DFT results

r2SCAN predicts that ZrNbSi in P-62m has a formation energy from the elements of -0.71 eV/atom.
PBEsol's bands and phonons, by Fröhlich's formula predicts that antifluorite Na₂Te has a larger of the electron and hole Fröhlich coupling constants of 3.2.
PBE predicts that Ti₂NiAs₂ in P6₃/mmc has a K0 of 134 GPa.
PBE predicts that TaRu in P2/m has a total magnetic moment per atom of 0.00 μ_B/atom.
HSEsol predicts that AgAlGeTe4 in I-4 has a total magnetic moment per atom of 0.00 μ_B/atom.
HSE06 gives CaCuN in I4/mmm (no spin) a volume of 16.3 Å3/atom.
r2SCAN+rVV10 predicts that MnOF in P2₁/c has a maximum local magnetic moment of 3.17 Bohr magnetons, a saturation magnetisation μ_0M_s of 0.00 T and an energy by which FM order is favored over the best competing order of -50 meV per magnetic atom.
HSE06 gives Cu₂BeSiS₄ in I-42m a formation energy from the elements of -0.72 eV/atom.
r2SCAN predicts that K₇Mn₂O₆Br₃ in Cm has a total magnetic moment per atom of 0.00 μ_B/atom.
r2SCAN predicts that CrWF₆ in Fm-3m has a theoretical density of 4.74 g cm⁻³, a formation energy with respect to competing phases of 183 meV/atom and a cohesive energy of 4.73 eV/atom.
r2SCAN predicts that Mg2MnGa3 in Cmcm has a formation energy from the elements of -0.20 eV/atom.
r2SCAN predicts that CaSi₂CN₂ in P2₁ has a theoretical bandgap of 2.76 eV.
HSE06 gives Lu₂ZnO₄ in Fd-3m a total magnetic moment per atom of 0.00 μ_B/atom.
r2SCAN predicts that Li₃Ti₂O₅ in C2/m (no spin) has a volume of 8.7 Å3/atom.
r2SCAN predicts that BaLaCuO₂(BO₃) in P4bm has a maximal altermagnetic spin-splitting energy of 0.04 eV, an average AM spin splitting of 0.011 eV and an energy gain of the most stable altermagnetic configuration over the lowest non-altermagnetic one of 0.0 meV per magnetic atom.
When MoN (phase not stated) is measured, the formation enthalpy is -70 kJ/mol. r2SCAN predicts that NiAs-type MoN (no spin) has a formation energy from the elements of -0.48 eV/atom.